DFT results

formula  system  theory  remark  RA_doped − RA_clean [fΩ m²]  specific resistance [fΩ m²]  mean electron reflectance with the (10 -6 -4 1) grain as the incident side [%]  mean electron reflectance with the (8 -6 -2 -9) grain as the incident side [%]  conductance per area from the Landauer formula [×10¹⁵ S/m²]
interstitial fluorine at an asymmetric 70° grain boundary in hexagonal close-packed ruthenium, boundary planes (10 -6 -4 1)/(8 -6 -2 -9)  site 1 of 79, sorted from most to least stable with an ML potential, 0.99 solute atoms nm⁻²  LAK + Landauer transport  the same calculation in r2SCAN missed its lab check on pure metals' clean boundaries; the solute changed the boundary's structure  0.006  0.771  52.0  57.8  0.7123